H6CoN2Cl2 [Imma], N(Cl)^{0}, periodic cell with 44 atoms / PBEsol+SOC / net spin moment of the cell 4.002 μB / largest spin moment on one atom 0.959 μB / largest orbital moment on one atom, in size 0.111 μB
FeSO4F [C2/c], Ti substituting for Fe, 1 in 4 / PBEsol (remark: not the ground state) / net spin moment of the cell 14 μB / largest spin moment on one atom 3.850 μB
V2Sr3O8 [R-3m], Ce(Sr) (6-fold site), substituted fraction x = 1/6 / vdW-DF2 / net spin moment of the cell 1.999 μB / largest spin moment on one atom 1.060 μB
Si2CN4 [Pc], Fe(Si), substituted fraction x = 1/8 / LDA / net spin moment of the cell 4 μB / largest spin moment on one atom 3.163 μB
Bi3Sc2SbTe9 [P1], V(Bi)^{0} (site 3 of 3), periodic cell with 30 atoms / optB86b-vdW (remark: doubtful: the moment doesn't fit the electron count, so bands are partly filled on this k-mesh) / net spin moment of the cell 0.637 μB / largest spin moment on one atom 0.112 μB
6H-SiC [P6_3mc], Ni(Si) (site 3 of 3), substituted fraction x = 1/24 / r2SCAN+rVV10 (remark: doubtful: the moment doesn't fit the electron count, so bands are partly filled on this k-mesh) / net spin moment of the cell 1.625 μB / largest spin moment on one atom 0.916 μB
Ca2AsI [P3m1], Sn(As), Sn doping level: 25% / PBEsol (remark: doubtful: the moment doesn't fit the electron count, so bands are partly filled on this k-mesh) / net spin moment of the cell 0.778 μB / largest spin moment on one atom 0.208 μB
TaLiO3 [Cmcm], Br(O) (next to 2 Li and 1 Ta), substituted fraction x = 1/18 / LDA / net spin moment of the cell 1 μB / largest spin moment on one atom 0.419 μB
rock salt MnN, Bi(Mn), substituted fraction x = 1/16 / HSE06 (remark: not the ground state; doubtful) / net spin moment of the cell 60 μB
Hg3Zn5S7Se [P3m1], neutral Zn vacancy (site 5 of 5), 48-atom cell / PBEsol (remark: doubtful: the moment doesn't fit the electron count, so bands are partly filled on this k-mesh) / net spin moment of the cell 0.536 μB / largest spin moment on one atom 0.057 μB
TlKTe2 [I4/mcm], Pb(Tl), substituted fraction x = 1/8 / PBEsol (remark: doubtful) / net spin moment of the cell 0.440 μB / largest spin moment on one atom 0.041 μB
Al8PAs5Sb2 [Pm], V(Al)^{0} (site 7 of 8), periodic cell with 64 atoms / mTASK (remark: doubtful: the moment doesn't fit the electron count, so bands are partly filled on this k-mesh) / net spin moment of the cell 2 μB / largest spin moment on one atom 0.350 μB
alpha-PbO2-type GeO2, Be(Ge), substituted fraction x = 1/16 / PBEsol / net spin moment of the cell 2 μB / largest spin moment on one atom 0.382 μB
PuCs2Cl6 [P-3m1], S(Cl), substituted fraction x = 1/18 / PBEsol / net spin moment of the cell 11 μB / largest spin moment on one atom 3.950 μB
BaAl4O7 [C2/c], Zn substituting for Al (site 2 of 2), 1 in 8 / LDA+U / net spin moment of the cell 1 μB / largest spin moment on one atom 0.186 μB
CaOBr [C2/m], H(i)^{0}, periodic cell with 24 atoms / TM / net spin moment of the cell 0.982 μB / largest spin moment on one atom 0.086 μB
NbOI3 [C2], Mo(Nb), substituted fraction x = 1/6 / r2SCAN+rVV10 / net spin moment of the cell 1 μB
MgInAlO4 [Cm], Cd substituting for Al (4-fold site), 1 in 4 / LDA / net spin moment of the cell 0.927 μB / largest spin moment on one atom 0.131 μB
MoZn3N4 [Pmn2_1], Si(N) (site 2 of 3), substituted fraction x = 1/16 / PBEsol / net spin moment of the cell 1 μB / largest spin moment on one atom 0.204 μB
Mg2BrI3 [Pm], V(I)^{0} (site 1 of 3), periodic cell with 24 atoms / optB88-vdW / net spin moment of the cell 1 μB / largest spin moment on one atom 0.035 μB
delafossite CuYO2 [R-3m], Mo(Cu), substituted fraction x = 1/13 / r2SCAN+rVV10 / net spin moment of the cell 5 μB / largest spin moment on one atom 2.463 μB
W2FeLiO8 [C2/c], V(W)^{0}, periodic cell with 48 atoms / PBEsol (remark: not the ground state) / net spin moment of the cell 14 μB / largest spin moment on one atom 2.883 μB
Ca2PtO4 [Cmmm], N substituting for O (4-fold site), 1 in 16 / r2SCAN+D3(BJ) / net spin moment of the cell 1 μB / largest spin moment on one atom 0.548 μB
breyite (CaSiO3) [P-1], Ag(Ca) (site 1 of 3), substituted fraction x = 1/6 / r2SCAN / net spin moment of the cell 1 μB / largest spin moment on one atom 0.526 μB